Pd2Si (P-62m), dissolved Y, rich limits set by the pure elements or spontaneous vacancies, ignoring other compounds by PBEsol on r2SCAN geometries (remark: the same calculation in r2SCAN missed its lab check) => equilibrium activation energy of diffusion by Pd vacancies, from its most stable site (Pd-rich) 4.10 eV, equilibrium activation energy of diffusion by Pd vacancies, from its most stable site (Si-rich) 1.76 eV